Sc3Zr (P63/mmc), (0001) surface, 7.6 Å film / r2SCAN+D3(BJ)-ATM / E_surf: 1.59 J/m^2
SrLa4Ag5 (P4/mmm), (110) surface, 10.7 Å film / GGA-PBEsol (remark: doubtful: the cells may differ in a second way, such as a distortion that only some of them made, so their differences needn't come from the stated change) / E_surf: 0.79 J/m^2
hexagonal GaHfNi (P6̄2m, No. 189), (101̄0) surface, 17.6 Å film / GGA-PBEsol / E_surf: 2.44 J/m^2
orthorhombic CuK₂NbSe₄ (Fddd, No. 70), (010) surface, 13.4 Å film / HSE / E_surf: 0.19 J/m^2
Ti6Bi2N (P-3m1), (0001) surface, 9.6 Å film / HSE (remark: doubtful: it includes the strain energy of another functional's geometry) / E_surf: 1.60 J/m^2
tetragonal indium phosphide (P4₂/mnm, No. 136), (100) surface, 7.2 Å film / LDA (remark: doubtful: it includes the strain energy of another functional's geometry) / E_surf: 0.55 J/m^2; vs measured: InP (F-43m): surface energy 0.86 J/m² (single crystal, (110) face, indentation bend fracture)
tetragonal IrLaOSb (P4/nmm, No. 129), (100) surface, 6.3 Å film / HSE (remark: doubtful: it includes the strain energy of another functional's geometry) / E_surf: 1.11 J/m^2
tetragonal CoFe₃Pt₄ (P4/mmm, No. 123), (110) surface, 5.7 Å film / r²SCAN / E_surf: 2.26 J/m^2
elpasolite F₆NaNiRb₂, (110) surface, 11.8 Å film / r2SCAN+rVV10 (remark: doubtful: it includes the strain energy of another functional's geometry) / E_surf: 0.30 J/m^2
rhombohedral BaGe₂Ni (R3̄m, No. 166), (112̄0) surface, 14.2 Å film / HSE (remark: doubtful: it includes the strain energy of another functional's geometry) / E_surf: 0.73 J/m^2
monoclinic NiPtZn₃ (C2/c, No. 15), (001) surface, 6.4 Å film / MACE-MPA-0 (machine-learned potential) / E_surf: 1.02 J/m^2
tetragonal AlGeSc (I4/mmm, No. 139), (001) surface, 13.7 Å film / LDA (remark: doubtful: it includes the strain energy of another functional's geometry) / E_surf: 1.06 J/m^2
tetragonal lithium zinc phosphate (I4̄, No. 82), (100) surface, 9.5 Å film / vdW-DF3-opt1 (remark: doubtful: it includes the strain energy of another functional's geometry) / E_surf: 0.77 J/m^2
tetragonal BaGeIrSn (P4/nmm, No. 129), (100) surface, 6.3 Å film / GGA-PBEsol / E_surf: 0.86 J/m^2
monoclinic Ir₂SiSr₂ (C2/c, No. 15), (100) surface, 9.6 Å film / GGA-PBEsol / E_surf: 1.06 J/m^2
monoclinic Ca₂GeRhSn (C2/m, No. 12), (010) surface, 4.4 Å film / PET-MAD-S 1.6 (machine-learned potential) / E_surf: 1.01 J/m^2